monoclinic Pb2HgSnBr8 in P2/m
functional: r2SCAN+rVV10
average volume per atom: 34.0 Å³ per atom

monoclinic Sc4ZnGa in P21/m
functional: r2SCAN
net magnetization: 0.00 μB/atom